Calculated properties

compound	symmetry	case	measured	theory	remark	calculated energy gap [eV]
SnBr2	#136	-	SnBr2 (Pnma): band gap = 3.4 eV	HSE06@PBE	-	2.13
CuPt	#99	-1.5% uniaxial strain parallel to [100]	-	PBEsol	-	0.00
HgCdPBr	#25	+1.5% uniaxial strain parallel to [010]	-	HSE06@PBE	-	1.62
Al5P2As3	R3m	-	-	GW (G0W0 from PBE)	-	2.03
HfZrO4	R-3m	-	-	r2SCAN+rVV10	-	4.02
VTaK2O6	#123	keeping the K2TaNbO6 lattice	-	LDA	-	0.00
Hf4S3Te3Se2	-	isolated sheet	-	LAK	doubtful: so small a gap may close between the k-points	0.02
TaZrC2	#25	biaxially strained by -0.75% in the (001) plane	-	LAK	-	0.00
Cu2LiNaTe2	#164	-	-	LAK	-	1.47
MoCrO6	#90	keeping the WMoO6 lattice	-	PBEsol	doubtful	0.00
GaIn2As3	#44	applied [001]–[100] shear of +6.75%	-	HSEsol	doubtful: the gap is so narrow that the bands may be crossed or inverted	0.04
ZrS2	-	isolated sheet, uniaxial strain ε_xx = +1%, x ∥ shortest lattice vector	-	LDA	-	0.96